Computed values

Compound, Case, Functional, Remark, "Ru 3d5/2 binding energy (referenced to the Fermi level, calibrated to one measured line) [eV]", Ru 3d5/2 relative binding energy (substrate line set to zero) [eV]
bare Ru(0001), "surface Ru atom (bonded to 9 Ru, and to N of the adsorbate; level with the adsorbate-free surface's top heavy atom) beside intact adsorbed 1,2,4-triazole, coverage 0.99 per nm²", RPBE ΔSCF on r2SCAN+rVV10 geometries, "its lab check passed, but had no case like this", 279.83, -0.17